First-principles data

Compound  Case  Method  Remark  Energy of the transition state relative to the gas-phase reactant [eV]
reaction Ru(acac)3* → Ru(acac)2* + acac* on Ru(0001) precovered with 3.8 NH per nm²  1.59 nm² cell, acac: acetylacetonate  optB88-vdW//rev-vdW-DF2  the same calculation in rev-vdW-DF2 missed its lab check on clean surfaces' barriers; the barrier may be too high, as the path starts above the reactants' lowest state; any barrier to entering the layer is left out; DFT didn't follow the whole path  -1.68
surface reaction SiH<sub>3</sub>N(C(CH<sub>3</sub>)(NCH<sub>3</sub>))(CH<sub>3</sub>)(ads) → Me-amd(ads) + SiH<sub>3</sub>(ads) on Rh(111)  Me-amd: N,N'-dimethylacetamidinate  rev-vdW-DF2  this method missed its lab check; it probably has a faster way to split; only an estimate, as no saddle converged; a reactant or product has no intact minimum  -0.53
reaction Mo(PhEt)2* → Mo(cyclo[C(CHCH3)CHCHCHCHCH])(PhEt)* + H* on Mo(110) precovered with 9.1 H per nm²  1.75 nm² cell, PhEt: ethylbenzene  rev-vdW-DF2  this method missed its lab check on clean surfaces' barriers; any barrier to entering the layer is left out  -1.62